Computed values

* Ag4Zn2Si2S7O (space group P1, triclinic): MACE-MPA-0+D3(BJ) (machine-learned potential) average volume per atom 19 Å3/atom
* CoCO3 (space group R-3c), Cu substituting for Co, 1 in 8: PBE substitution energy 0.5 eV
* NiCuAl2 (space group P4/mmm, tetragonal), (110)-oriented surface, t_film = 8.3 Å: PBEsol (remark: doubtful: it includes the strain energy of another functional's geometry) surface energy per unit area 1.5 J m⁻²
* BiSbSeTe2 (space group R3m, rhombohedral), 2D sheet, 3 monolayers: r2SCAN (remark: doubtful) ionization energy 5.0 eV
* α-PtO2 (space group P-3m1), sheet, 2 layers: PBE0@PBE calculated minimum direct band gap 4.324 eV
* GeSi4C5 (space group P3m1, trigonal), Ga_Si defect (site 2 of 4), on 1 of 16 sublattice sites: optB88-vdW (remark: doubtful: it includes the strain energy of another functional's geometry) substitution energy 2.4 eV
* LiGaS2 (space group Pna21), (010) surface, 11.8 Å film: LDA ionization energy 6.6 eV
* InTe (space group P6_3/mmc, hexagonal): PBE+D3(BJ) unit-cell edge length a 4.314 Å, lattice parameter c 17.59 Å, theoretical density 5.680 g/cc, average nearest-neighbour interatomic distance 2.825 Å, mean interlayer d-spacing 8.794 Å [experiment: InTe (I4/mcm): density = 6.29 g/cm³ (298 K)]